First-principles data

Q: What does r²SCAN+rVV10 give for BiTi2O (space group P2_1/m)?
A: The maximum magnetic moment on an individual atom is 0.76 μ_B, the μ_0M_s is 0.00 T, the abs((N_↑ − N_↓)/(N_↑ + N_↓)) at EF is 0.00 % and the energy of the lowest non-ferromagnetic order relative to the ferromagnetic state is -8 meV per magnetic atom.

Task: estimate the r²SCAN result for the full-Heusler SnNbNi2 (221) surface (without spin polarization).
Answer: workfunction 4.6 eV

Q: What does r²SCAN give for the Zr5BaP6 (10-10) surface (space group P-3m1)?
A: The surface energy σ is 1.0 J m-2.

Q: What does r²SCAN give for LiMg2AlTe4 (space group I-42m)?
A: The net spin moment is 0.0 μB/atom.

Q: What does r²SCAN+rVV10 give for the Ge2MoO6 (010) surface (space group C2/m)?
A: The surface energy σ is 1.3 J m-2.

Task: estimate the r²SCANh result for Sc16Zn7RaO32 (space group P-43m).
Answer: formation enthalpy -3.2 eV per atom

Q: What does r²SCAN+rVV10 give for MgLi2B4C4 (space group P2_1/m)?
A: The bulk modulus is 159 GPa.

Task: estimate the HSE06 result for Y2WO6 (space group P212121).
Answer: computed minimum direct band gap 5.02 eV and computed band-gap energy (incl. SOC) 4.94 eV

Q: What does r²SCAN give for vulcanite copper(II) telluride (space group Pmmn)?
A: The theoretical density is 6.57 g cm⁻³, the decomposition energy (negative if stable) is 11 meV per atom, the cohesive energy per atom is 3.16 eV per atom and the density of states at the Fermi level is 0.35 per eV per atom.
In experiments on it, the density is 7.09 g/cm³ (orthorhombic, 298 K) and the cohesive energy is 578 kJ/mol (heats of formation).

Task: estimate the r²SCAN result for the Pa4Tl11LiF32 (101) surface (space group Imm2).
Answer: surface energy σ 0.1 J m-2

Task: estimate the r²SCAN result for Nb5K2O8 (space group P4/mmm).
Answer: formation enthalpy -2.4 eV per atom

Q: What does r²SCAN give for the (11-23) surface of Ta4Si3N8 (space group P63/mmc) (remark: may be polar)?
A: The surface energy σ is 1.7 J m-2.

Q: What does HSE06 give for BaLi2O2 (space group P4/mbm)?
A: The formation enthalpy is -2.1 eV per atom.

Task: estimate the r²SCAN result for Ga6Rh7La4 (space group Im-3m).
Answer: bulk modulus 102 GPa

Q: What does r²SCAN+rVV10 give for MgBe3C4O12 (space group C2)?
A: The theoretical density is 2.23 g cm⁻³, the decomposition energy (negative if stable) is 26 meV per atom and the cohesive energy per atom is 6.01 eV per atom.

Task: estimate the r²SCAN+rVV10 result for the GaSCl (11-20) surface (space group P3m1).
Answer: surface energy σ 0.5 J m-2

Task: estimate the HSE06 result for InCdLiI4 (space group Pnma).
Answer: computed electronic band gap 2.5 eV

Q: What does r²SCAN give for Ru7W (space group P-6m2)?
A: The theoretical density is 13.43 g cm⁻³, the decomposition energy (negative if stable) is -5 meV per atom, the cohesive energy per atom is 6.54 eV per atom and the density of states at the Fermi level is 0.76 per eV per atom.

Task: estimate the r²SCAN result for TaPa (space group P4/nmm).
Answer: shear modulus μ 36 GPa and modulus of elasticity in tension 100 GPa

Q: What does r²SCAN+rVV10 give for La3MgN (space group Pm-3m)?
A: The area-averaged γ of the equilibrium crystal shape (ECS) is 0.96 J m-2, the fraction of the Wulff shape covered by the predominant {hkl} family is 53 %, the equilibrium crystal shape (ECS) flatness is 1, the crystal elongation from the Wulff construction is 1, the sphericity of the Wulff shape is 0.94 and the ΔEf (5 nm particle) is -0.520 eV per atom.

Task: estimate the r²SCAN result for RuNiTc2 (space group Cmcm).
Answer: V/N 13 Å^3/atom

Task: estimate the r²SCAN result for HfMgSe3 (space group P6_322).
Answer: shear modulus μ 46 GPa and modulus of elasticity in tension 117 GPa

Task: estimate the the study of doping limits (r²SCAN, against HSE06's band edges) result for sodium metaantimonate (space group R-3c).
Answer: n-type doping limit below the conduction band minimum -1.31 eV

Task: estimate the r²SCAN result for FeNiSb (space group F-43m).
Answer: maximum magnetic moment on an individual atom 3.30 μ_B, μ_0M_s 0.00 T, abs((N_↑ − N_↓)/(N_↑ + N_↓)) at EF 0.00 % and energy of the lowest non-ferromagnetic order relative to the ferromagnetic state -109 meV per magnetic atom
As measured, it has a saturation moment per atom of 0.787 μB (C1_b half-Heusler).

Task: estimate the r²SCAN result for Os8CsSi6As2 (space group P4/mmm).
Answer: theoretical density 11.81 g cm⁻³, decomposition energy (negative if stable) 96 meV per atom, cohesive energy per atom 6.12 eV per atom and density of states at the Fermi level 0.41 per eV per atom

Q: What does r²SCAN+rVV10 give for Al2Si7C7N2 (space group P3m1)?
A: The theoretical density is 3.24 g cm⁻³, the decomposition energy (negative if stable) is 27 meV per atom and the cohesive energy per atom is 6.42 eV per atom.

Task: estimate the r²SCAN result for Sr6Ru5O18 (space group P21/c).
Answer: V/N 12 Å^3/atom

Q: What does r²SCAN+rVV10 give for HgBiO2Cl (space group P2_1/m)?
A: The theoretical density is 8.25 g cm⁻³, the decomposition energy (negative if stable) is 34 meV per atom and the cohesive energy per atom is 3.11 eV per atom.

Q: What does r²SCAN+rVV10 give for ordered Sn0.2Si0.8 (space group I4_1/a)?
A: The formation enthalpy is 0.1 eV per atom.

Task: estimate the r²SCAN result for Al3IrNb2 (space group P6_3/mmc).
Answer: spin polarization of the current (negative for minority spin) 0.00 %, lowest intraband plasma frequency over all polarization directions 2.59 eV, plasma frequency maximized over polarization directions 3.56 eV, ρλ product 19.6 10⁻¹⁶ Ω m², resistivity–mean free path product along the most favorable axis 14.6 10⁻¹⁶ Ω m² and highest ρλ among the transport axes 23.6 10⁻¹⁶ Ω m²

Task: estimate the r²SCAN result for NiZrGe (space group Pnma).
Answer: bulk modulus 163 GPa

Task: estimate the r²SCANh result for Ag12Ir11SbS24 (space group P-3m1).
Answer: V/N 20 Å^3/atom